DFT results

formula	symmetry	theory	result	experimental value
ScRa$_{2}$O$_{3}$F	I4mm	HSE06	theoretical E$_{g}$ 4.90 eV	-
AuAgPd$_{6}$	P4/mmm	r²SCAN	shortest Pd–Ag bond length 2.79 angstrom; shortest Pd–Au bond length 2.79 angstrom; shortest Pd–Pd bond length 2.79 angstrom	-
Co	P6/mmm	r²SCAN	μ_0M_s 1.92 T; spin polarization at the Fermi level -65 %	Co (hcp, P63/mmc): saturation magnetisation = 1.76 T (0 K)
CaYCuSeS₂	Cmcm	r²SCAN	splitting of the top two valence bands 0.00 eV	-